* amorphous In-Zn mixed oxide with a molar In-to-Zn ratio of 1:2, O atom (bonded to 2 In and 2 Zn at 2.02 to 2.33 Å), sample 3, generated by quenching, no defect introduced: DFT-r2SCAN (remark: such values missed their lab check; a learned potential made the glass) nuclear quadrupole coupling constant C_Q of ¹⁷O 1.58 MHz, quadrupolar asymmetry 0.66
* ZnCl2 on W(110): rev-vdW-DF2 (remark: some starts fell apart, so it may be short-lived) minimum bond length from adsorbed-species zinc to surface tungsten 2.69 Å, minimum bond length from adsorbed-species chlorine to surface tungsten 2.56 Å, longest zinc-chlorine bond length in the adsorbate 2.40 Å
* periclase (MgO), hydrogen interstitial complexed with a gallium dopant on a magnesium site, charge -1, spin 1/2, about C3v symmetry, nucleus: O with 5 Mg at 2.01 to 2.11 Å and 1 Ga at 2.28 Å, 2.28 Å from the atom with the most spin, mean of 3 alike: r2SCAN on HSE06 geometries (remark: this charge is never the stable one; in a test radical the isotropic part was over 25% off the all-electron value) ¹⁷O Fermi contact term -136 MHz, A_dip(¹⁷O) (A∥ = A_iso + 2A_dip) -13.4 MHz
* regular Si-O bond near the interface of HfO2/nitrided SiO2 on Si(001), 1.4 Å into the amorphous SiO2 from interface 2, the first interface of SiO2 with HfO2, total charge 0, reaction: Si-O + H2 → Si-H + H-O: DFT-HSE06 (remark: one path at one site in one model; an end point may not be fully relaxed; not checked against measurements) E_TS relative to neutral site + H2(g) 2.27 eV, FS energy referenced to the separated reactants, neutral site and gas-phase H2 1.69 eV